* pristine Cu(100), surface Cu atom (bonded to 8 Cu, and to Xe of the adsorbate; level with the adsorbate-free surface's top heavy atom) beside reacted XeF2 (split into Xe (on Cu) and 2 × F (on Cu)), adsorbed at an areal density of 0.99/nm²: RPBE ΔSCF on r2SCAN+rVV10 geometries (remark: its lab check passed, but had no case like this; other products may be lower) Cu 2p3/2 binding energy (referenced to the Fermi level, calibrated to one measured line) 932.51 eV, binding energy offset of the copper 2p3/2 photoemission peak from the substrate's own peak -0.30 eV